[r2SCAN meta-GGA] amorphous InGaZnO_x (In/Ga/Zn molar ratio 1/3/2), Zn atom (bonded to 4 O; 3.98 Å from the defect) at interstitial H (charge -1; as H on metal; nearest metals Ga at 1.5 Å, Zn at 2.6 Å, Ga at 3.0 Å, Ga at 3.0 Å and Ga at 3.1 Å) (remark: such values missed their lab check; a learned potential made the glass; usually not the lowest form at this charge): ⁶⁷Zn quadrupole coupling constant (C_Q) = 10.9 MHz, quadrupole asymmetry parameter η = 0.53
[ωB97M-V//ωB97X-D3(BJ)] the gas-phase dissociation InF3(py)⁺ (in loosely held pieces) → InF2(py) + F⁺, py: pyridine (remark: not checked against measurements): energy of dissociation at 0 K = 11.84 eV
[ωB97X-D3(BJ)] gaseous RuCl2(CO)4⁺, doublet, cation of: tetracarbonyldichlororuthenium: Ru–Cl distance (center to ligand) = 2.387 Å, center-to-ligand d_min(Ru–C) = 1.931 Å, longest Ru–C distance from the central atom to a ligand = 2.007 Å, θ_min(C–Ru–C) = 92 degrees, largest angle subtended at Ru by two C atoms = 175 degrees, narrowest C–Ru–Cl angle = 88 degrees
[rev-vdW-DF2//PBE0-D3(BJ)] gas-phase reaction AlCl2F → AlCl2 + F (remark: not checked against measurements): 298 K enthalpy of reaction = 639.8 kJ/mol
[PBEsol on r2SCAN+rVV10 geometries] F substituting for O at the 180° domain wall on (010) in ferroelectric orthorhombic (Pca2_1) HfO₂, tetragonal order parameter reversed, polar layers unshifted, local Pbca symmetry, defect charge +1, position (0.25, 0.75, 0.25) in the nonpolar reference cell, O site with CN = 3, one defect per 53 Å² of DW (remark: not checked against measurements; uncorrected for its images' field, which can attract the wall): binding energy of the defect to the domain wall, positive for attraction = 0.001 eV, absolute domain-to-domain energy difference of the defect = 0.000 eV
[r2SCAN+rVV10] Si dangling bond with threefold C back-bonding near the nitrided SiO₂/4H-SiC interfaces on the polar c-plane faces, 0.7 Å into the 4H-SiC from interface 1, the Si face, (0001), of 4H-SiC against nitrided SiO2, total charge 0, reaction: Si• + HF → Si-F + H (remark: one path at one site in one model; the products have a lower arrangement; not checked against measurements): energy change from the isolated neutral dangling bond and gaseous HF to the final state = -0.31 eV
[r2SCAN meta-GGA] a-In-Zn-O (In:Zn = 1:1) containing an O_i defect, site geometry at q = 0: peroxide, O(1)–Zn 2.12 Å, O(1)–In 2.19 Å, O(2)–In 2.25, 2.34, 2.55 Å (remark: a learned potential made the glass; not checked against measurements, and a related check on crystals missed; a single hole may be bound too weakly; one site in one model; includes a lasting rearrangement of the glass): E_CBM - E(0/-1) = -0.08 eV, E_CBM - E(-1/-2) = 0.48 eV, E(0/-1) - E_VBM = 0.99 eV, E(-1/-2) - E_VBM = 0.43 eV
[scalar-relativistic r2SCAN] isolated neutral S–Xe atom pair, lowest-energy state found, ratio of the interatomic potential to the unscreened nuclear repulsion (remark: not checked against measurements): screening function Φ(R = 2 Å) = 0.000349, screening function Φ(R = 2.2 Å) = 0.000154, screening function Φ(R = 2.4 Å) = 0.000115, screening function Φ(R = 2.6 Å) = 0.000121, screening function Φ(R = 2.8 Å) = 5.43e-05, screening function Φ(R = 3 Å) = 1.92e-05
[RPBE//r2SCAN+rVV10] bare wurtzite ZnO(10-10), reaction HfCl4 → HfCl3* + Cl* (dissociative adsorption), 1.34 nm² cell (remark: not checked against measurements): ΔE_ads before reaction (negative if bound) = -1.89 eV, reaction energy relative to the separated reactants = -1.87 eV
[HSE06//r2SCAN+rVV10] fluorinated α-Al₂O₃(0001) with 15.3×10¹⁴ bridging F/cm², after adsorbing 0.7×10¹⁴ HF/cm², removal of one surface atom as AlF3(g), 1.37 nm² supercell (remark: not checked against measurements; an upper bound): energy required for removal at the least strongly held site found, any ligands being taken from the surface = 2.98 eV
[r2SCAN+rVV10] 2×1-reconstructed (100) face of silicon with one hydrogen atom chemisorbed on every dimer atom, band of the Si-B stretch of B bonded to two Cl and Si (mixed with the symmetric B-Cl stretch of Cl bonded to B; one mode per cell) at the reacting site after the step Si-H* + BCl3 → Si-BCl2* + HCl, 1.2 nm² surface cell (remark: not checked against measurements; this method's intensities are noisy on Si and Ge, and weak ones by twofold or more; the product may have lower forms): IR intensity per cell from the dynamic dipole normal to the surface = 48 km/mol
[GGA-PBEsol] wurtzite Al₀.₆₇Sc₀.₃₃N containing 8.33 at.% lanthanum relative to total cations, biaxially strained (-1%) (0001) film, single Al₂₈Sc₁₆La₄N₄₈ SQS, coherent polarization reversal through the layered hexagonal phase (remark: not checked against measurements): ferroelectric switching barrier = 318.9 meV per formula unit, energy difference between the reversed and initial states at fixed dopant positions = 11.1 meV per formula unit, half of the polarisation reversal 2P_s along the c-axis = 108.9 μC cm⁻²
[DFT-LDA] WS₂ (6 ML, layer sequence AbA BcB AbA BcB AbA BcB), bottom-up stacking notation, uppercase anions (remark: not checked against measurements): avg. ESP at layer 2 atoms minus avg. ESP at layer 1 atoms (bottom-up numbering) = -66.0 mV, avg. ESP at layer 3 atoms minus avg. ESP at layer 2 atoms (bottom-up numbering) = 76.7 mV, avg. ESP at layer 4 atoms minus avg. ESP at layer 3 atoms (bottom-up numbering) = -76.7 mV, avg. ESP at layer 5 atoms minus avg. ESP at layer 4 atoms (bottom-up numbering) = 77.1 mV, avg. ESP at layer 6 atoms minus avg. ESP at layer 5 atoms (bottom-up numbering) = -90.7 mV
[transition-state theory on r2SCAN+rVV10] W(110) (clean surface), dicarbonyl(methylcyclopentadienyl)(nitrosyl)molybdenum adsorbed on a full inhibitor layer of butanethiol (bound by BuSH → C4H9* + S* + ½ H2; 2.7 per nm²), less one molecule per cell,, 1.48 nm² supercell, gas pressure 10 Pa (remark: not checked against measurements; with estimated vibrations): log10 of the equilibrium fractional coverage by the intact molecule at 250 °C, ignoring reactions = -4.9
[r2SCAN+rVV10] amorphous Si₃N₄ with 4.3 NH₂ and 4.3 NH per 100 Å² of surface, reaction N-H* + Hf(NO3)4 → N-Hf(NO3)3* + HNO3 at a full inhibitor layer of acetic acid (bound by AcOH + NH2* → C2H3O2* + NH3; 4.3 per nm²), less one molecule per cell,, surface cell area 1.16 nm² (remark: one patch of a glass that a learned potential made; the slab has a lower form): dTS(H–O), reacting atoms = 1.12 Å, dTS(Hf–N), reacting atoms = 2.21 Å, dTS(N–H), reacting atoms = 1.47 Å, transition-state Hf-O distance of the reacting pairs, shorter of the two = 2.38 Å, longer of the two reacting Hf-O distances at the TS = 3.31 Å
[r2SCAN+rVV10] Si0.5Ge0.5(100), with OH on each dimer's Si and H on its Ge, on alternate sides of the row, reaction O-H* + Hf(NMe2)4 → O-Hf(NMe2)3* + HNMe2 (first ligand exchange), 1.22 nm² supercell (remark: not checked against measurements; one random arrangement of the alloy): energy change on going from the separated reactants to the separated products = -1.52 eV, energy of the adsorbed products relative to the separated reactants, before desorption = -2.46 eV, desorption energy of the gaseous product = 0.94 eV
[r2SCAN meta-GGA] gallium(III) antimonide (GaSb) (F4̄3m), anti-phase boundary on the (112) plane, average of two inequivalent boundaries: expansion normal to the fault plane = 0.014 Å
[scalar-relativistic r2SCAN] isolated neutral Zn–Tl atom pair, lowest state found, impact parameter b = 0, vs. Ecm (remark: not checked against measurements): r_min at 300 eV = 0.915 Å, r_min at 1000 eV = 0.675 Å, r_min at 3000 eV = 0.4975 Å
[HSE06 hybrid DFT] silicon carbodiimide nitride (Si₂CN₄) (Aea2), Si-site Al (remark: a lower state may be missing; a further charge may be stable; not checked against measurements): minimum stable charge state = -1 e
[r2SCAN meta-GGA] amorphous In-Ga-Zn oxide (In:Ga:Zn = 5:1:3), O atom (bonded to 1 In, 2 Ga and 1 Zn; 2.84 Å from the defect) at an O vacancy holding one H (charge -1; as H on metal; the missing O was bonded to 1 Ga and 2 Zn; nearest metals Zn at 2.0 Å, Zn at 2.0 Å, Ga at 2.1 Å, In at 2.6 Å and Ga at 3.3 Å) (remark: not checked against measurements; a learned potential made the glass; metals trap two of the electrons, and in HSE06 such forms are almost never as stable as charge +1; without the cell's charged background, about 0.2 eV higher per unit of positive charge; with the core hole its sign may differ): initial-state oxygen 1s core-electron binding energy minus its mean value in the film without defects = 0.98 eV, O 1s binding energy shift in the initial-state approximation, relative to the same atom without the defect = -0.10 eV
[harmonic transition-state theory on r2SCAN+rVV10//rev-vdW-DF2] HCN(ads) → CN(ads) + H(ads) on HfN(100) with mixed Hf/N termination (remark: the same calculation in rev-vdW-DF2 missed its lab check on barriers): base-10 logarithm of the reactive sticking coefficient at 300 °C = 0.0
[HSE06 on r2SCAN geometries] amorphous InGaZnO_x (In/Ga/Zn molar ratio 4/2/3), O atom (bonded to 3 In and 1 Zn; 3.03 Å from the defect) at an O vacancy holding one H (charge -1; as H on metal; the missing O was bonded to 2 In and 2 Ga; nearest metals In at 1.5 Å, Zn at 1.7 Å, In at 2.3 Å, Ga at 2.8 Å and Ga at 3.7 Å) (remark: such values missed their lab check; a learned potential made the glass; metals trap two of the electrons, and in HSE06 such forms are almost never as stable as charge +1; the sign means little, as η is near 1): oxygen-17 quadrupolar coupling C_Q = -1.92 MHz
[r2SCAN+rVV10] (2×2)-O_hcp/Ru(0001) at θ_O = 0.25, C atom (in C9H15Pt; bonded to 3 C and Pt, and to Ru of the surface) of the adsorbed product of the step Pt(MeCp)Me3 → C9H15Pt* + H* (Pt(MeCp)Me3 dissociates at a C-H bond of the ring's methyl), surface coverage 0.99 nm⁻² (remark: the product may have lower forms): d_min(C–C) = 1.46 Å, upper end of the C–C bond-length range = 1.48 Å, bond length d(C-Pt) = 2.42 Å, C–Ru bond length to the surface = 2.50 Å, Δz above the uppermost heavy atom of the adsorbate-free surface = 1.3 Å
[r2SCAN+rVV10] bare Al(111) slab, surface Al atom (bonded to 6 Al, and to F of the adsorbate; 0.3 Å above the adsorbate-free surface's top heavy atom; one of 2 alike) beside reacted WF6 (split into F5W (on Al) and F (on Al)), surface coverage 0.91 nm⁻² (remark: other products may be lower): d_min(Al–Al) = 2.83 Å, upper end of the Al–Al bond-length range = 2.87 Å, Al(surface)-F(adsorbate) bond distance = 1.75 Å
[ωB97M-V//ωB97X-D3(BJ)] breakup of the free Hf(NH₂)₂⁻ ion into separated Hf(NH₂) and NH₂⁻ fragments (remark: not checked against measurements; more diffuse functions might bind the anion more): energy of dissociation at 0 K = 3.80 eV
[r2SCAN+rVV10] amorphous silicon nitride with 20 at.% incorporated H (SiN:H, simulated as Si₄₄N₆₂H₂₆), reaction Si-N + CH3OH → Si-OCH3 + H-N of one molecule with one Si-N bond, bond selected as typical, Si–N distance 1.76 Å, first shell of 4 N for the attacked Si and 3 Si for the leaving N, Si–N–Si angles involving the bond 120°, 122° (remark: not checked against measurements; the glass is a bond-switching model; other bonds change too; includes a lasting rearrangement of the glass): reactant complex energy with respect to the isolated molecule and the empty glass = 0.57 eV
[GGA-PBEsol] Cu (Fm-3m), in uniaxial strain normal to (100), lateral lattice held: σ_true at 1.2% tensile strain = 2.42 GPa, σ_true at 3% tensile strain = 5.78 GPa, σ_true at 6% tensile strain = 10.7 GPa, σ_true at 9% tensile strain = 14.9 GPa, σ_true at 12% tensile strain = 18.4 GPa, σ_true at 15% tensile strain = 21.2 GPa
[r2SCAN+rVV10] hydroxylated monoclinic HfO2(-111), with 2.3 terminal OH and 2.3 bridging OH per nm², reaction O-H* + MoOCl4 → O-MoOCl3* + HCl (first ligand exchange), 1.31 nm² cell (remark: this method missed its lab check on barriers; a lower path may exist): energy barrier measured from the adsorbed state = 0.67 eV, apparent activation energy (TS relative to the separated reactants) = -1.00 eV, barrier for the back reaction of the adsorbed products = 1.25 eV
[r2SCAN-D4/SMD//B3LYP-D4 with no outer waters] the aqueous conversion of [Sb(H3SiO4)(OH)2(H2O)] (seesaw, singlet, ligand bound by 1 O, protonated at O ×3) to [Sb(H3SiO4)(OH)2] (trigonal pyramidal, singlet, ligand bound by 1 O, protonated at O ×3), balanced by liquid water; ligand, in any protonation state: silicate (remark: not checked against measurements): standard Gibbs energy difference (products − reactants) at 25 °C = -8.3 kJ/mol
[RPBE on PBEsol geometries] Rh (Fm-3m), Ir on Rh's site at the 1/2⟨110⟩ 60° dislocation, Burgers vector 1/2⟨110⟩, line along ⟨110⟩, glide plane (111), one defect per 8.0 Å of line (remark: the same calculation in r2SCAN missed its lab check in other metals): dislocation binding energy Eb (Eb > 0 means attraction) = 0.01 eV
[CCSD(T)//ωB97X-D3(BJ)] dissociative electron attachment to gas-phase CF₂ClBr yielding CF₂Br⁻ + Cl (remark: not checked against measurements): 0 K thermochemical threshold energy = 1.12 eV
[BEEF-vdW on rescaled rev-vdW-DF2 geometries] O in place of one Si atom 5.1 Å below the Si-terminated C49-TiSi2(021) surface, axes a < c < b, O relaxes off the site (remark: the same calculation in rev-vdW-DF2 missed its lab check on pure metals; the real surface would probably be partly covered by its own adatoms): substitutional formation energy E_f (μ_O from gaseous H₂O minus H₂, μ_Si from bulk solid Si) = 2.21 eV